Calculations on the reaction CH3CCH* → CH3CC* + H* on Mo/N-terminated β-Mo2N(001) with r2SCAN+rVV10//rev-vdW-DF2 (remark: the same calculation in rev-vdW-DF2 missed its lab check) yield an activation barrier from the adsorbed reactant of 0.47 eV and an energy of the transition state relative to the gas-phase reactant of -2.54 eV.
Calculations on Ir(CH2CHCH2)(CO)(ads) → Ir(CH2CHCH2)(ads) + CO(ads) on IrSi(011) with Si termination, axes b < a < c with optB88-vdW//rev-vdW-DF2 (remark: the same calculation in rev-vdW-DF2 missed its lab check; the barrier may be too low, as DFT didn't follow the whole path) yield an activation barrier from the adsorbed reactant of 0.83 eV.
Calculations on the dissociation of adsorbed Al(CH3)3 into adsorbed Al(CH3)2 and CH3 on Cl-precovered, Al-terminated θ-CuAl2(001) (5.5 Cl/nm²) (cell cross-section 1.46 nm^2) with r2SCAN+rVV10//rev-vdW-DF2 (remark: the same calculation in rev-vdW-DF2 missed its lab check on clean surfaces' barriers; the surface itself rearranges; the layer rearranges into a higher form than its reference, and a lower one may exist) yield an activation barrier from the adsorbed reactant of 0.83 eV and an energy of the transition state relative to the gas-phase reactant of -0.16 eV.
Calculations on the reaction Ir(CH2CHCH)* → Ir* + CH2CHCH* on Ir(111) with rev-vdW-DF2 (remark: this method missed its lab check; the saddle has no imaginary mode on a rigid slab) yield an activation barrier from the adsorbed reactant of 0.84 eV.
With r2SCAN+rVV10//rev-vdW-DF2, we obtain for the reaction dmpd* → CH3C(CH2)CC(CH2)CH3* + H* on Ru(10-11) (dmpd: 2,4-dimethylpentadienyl) (remark: the same calculation in rev-vdW-DF2 missed its lab check) an activation barrier from the adsorbed reactant of 0.31 eV.
With rev-vdW-DF2, we obtain for the elementary step SiH3I* → SiH2I* + H* on the Ru/Si-terminated (110) surface of RuSi in the CsCl structure type (remark: this method missed its lab check; a pose with a barely broken bond is lower; it probably has a faster way to split) an activation barrier from the adsorbed reactant of 0.30 eV.
Calculations on the reaction Mo(C2H5)Cp2Cl* → Mo(C2H4)Cp2Cl* + H* on Mo(110) with rev-vdW-DF2 (remark: this method missed its lab check; the barrier may be far too high, as the path may not begin at the reactant's lowest pose; only an estimate, as no saddle converged) yield an activation barrier from the adsorbed reactant of 0.46 eV.
With r2SCAN+rVV10//rev-vdW-DF2, we obtain for SiI3* → SiI2* + I* on the Si-terminated TaSi2(10-12) surface (remark: the same calculation in rev-vdW-DF2 missed its lab check) an activation barrier from the adsorbed reactant of 0.07 eV.
Calculations on the reaction Co(Cp)* → Co* + (Cp)* on Si-terminated CoSi2(111) precovered with 16.1 Si per nm² (1.12 nm² cell) with rev-vdW-DF2 (remark: this method missed its lab check on clean surfaces' barriers) yield an activation barrier from the adsorbed reactant of 1.68 eV, a reverse activation barrier from the separately adsorbed products of 0.59 eV and an energy of the transition state less that on the clean surface, both relative to the gas of 0.64 eV.
Calculations on the reaction MoCl2* → MoCl* + Cl* on Si-terminated Mo3Si(110) with optB88-vdW//rev-vdW-DF2 (remark: the same calculation in rev-vdW-DF2 missed its lab check) yield an activation barrier from the adsorbed reactant of 0.33 eV.
Calculations on the reaction CH2CHCH2O* → CH2CHCHO* + H* on Cu(111) with r2SCAN+rVV10//rev-vdW-DF2 (remark: the same calculation in rev-vdW-DF2 missed its lab check) yield an activation barrier from the adsorbed reactant of 0.86 eV.
Calculations on the reaction AlF2* → AlF* + F* on Al-terminated RuAl(100) with RPBE//rev-vdW-DF2 yield an activation barrier from the adsorbed reactant of 0.52 eV.
With r2SCAN+rVV10//rev-vdW-DF2, we obtain for the reaction cyclo[CCHCHCHCH]* → cyclo[CCCHCHCH]* + H* on Si-terminated C49-TiSi2(021) (axes a < c < b) (remark: the same calculation in rev-vdW-DF2 missed its lab check) an activation barrier from the adsorbed reactant of 0.28 eV.
With RPBE//rev-vdW-DF2, we obtain for the reaction cyclo[CH(SiCl2)CHCHCHCH]* → (Cp)* + SiCl2* on Ni-terminated δ-Ni2Si(100) (axes b < a < c) an activation barrier from the adsorbed reactant of 1.13 eV.
With r2SCAN+rVV10//rev-vdW-DF2, we obtain for CH2NH(ads) → CH2(ads) + NH(ads) on Rh(111) (remark: the same calculation in rev-vdW-DF2 missed its lab check; the slab's lower magnetic state isn't used) an activation barrier from the adsorbed reactant of 1.36 eV and an energy of the transition state relative to the gas-phase reactant of -0.60 eV.
With RPBE//rev-vdW-DF2, we obtain for CHNH(a) → HCN(a) + H(a) on NiSi(111)-Ni/Si an activation barrier from the adsorbed reactant of 1.28 eV.